crystal	case	functional	remark	result
otherwise unpassivated Si(001)-(2×1)	reaction H* + H* → H2(g) (recombinative desorption) at facing atoms of two dimer rows (Ge-H and Ge-H), A = 2.36 nm² per surface cell	r2SCAN+rVV10	a bare dimer is flat rather than buckled in some state	zero-point correction to the activation barrier -0.15 eV
α-cristobalite SiO2(101) with 4.9 single silanols per nm²	reaction O-SiH(NMe2)2* + H → O-Si(NMe2)2* + H2 (hydrogen abstraction by a radical; following O-H* + SiH(NMe2)3 → O-SiH(NMe2)2* + HNMe2; the grafted Si is bonded to one O of the surface), 1.63 nm² cell	r2SCAN+rVV10	-	zero-point correction to the activation barrier (from the adsorbed state) -0.05 eV; zero-point correction to the transition-state energy (relative to the separated reactants) -0.04 eV; zero-point correction to the adsorption energy before reaction 0.01 eV; zero-point correction to the reaction energy (from the separated reactants to the separated products) 0.02 eV
Si(111):H with one H per top Si	etch step (*Si)3SiH + HF(g) + HF(g) → (*Si)3SiF + HF(g) + H2(g) (HF replacing H, with a second HF as the proton's relay), surface area of 1.15 nm² per cell	r2SCAN+rVV10	-	zero-point correction to the activation barrier (from the adsorbed state) -0.11 eV; zero-point correction to the transition-state energy (relative to the separated reactants) 0.01 eV; zero-point correction to the co-adsorption energy of both molecules before reaction 0.11 eV; zero-point correction to the reaction energy (from the separated reactants to the separated products) -0.12 eV
β-Si3N4 (0001) surface with NH2 and NH densities of 6.0 and 6.0 nm⁻², respectively	reaction N-SiH2(NHtBu)* + NH3 → N-SiH2(NH2)* + tBuNH2 (co-reactant's ligand exchange; following N-H* + SiH2(NHtBu)2 → N-SiH2(NHtBu)* + tBuNH2; the grafted Si is bonded to one NH of the surface), A = 1.50 nm² per surface cell	r2SCAN+rVV10	-	zero-point correction to the activation barrier (from the adsorbed state) -0.07 eV; zero-point correction to the transition-state energy (relative to the separated reactants) 0.01 eV; zero-point correction to the adsorption energy before reaction 0.07 eV; zero-point correction to the reaction energy (from the separated reactants to the separated products) 0.08 eV
(2×1)-reconstructed Ge(100) carrying one Cl on every dimer atom	etch step (*Ge)2(*GeCl)GeCl + HCl(g) → (*Ge)2GeCl2 + *GeHCl (HCl breaking the Ge-Ge dimer bond), surface area of 1.28 nm² per cell	r2SCAN+rVV10	-	zero-point correction to the activation barrier (from the adsorbed state) -0.06 eV; zero-point correction to the transition-state energy (relative to the separated reactants) -0.03 eV; zero-point correction to the adsorption energy before reaction 0.02 eV; zero-point correction to the reaction energy (from the separated reactants to the product) 0.05 eV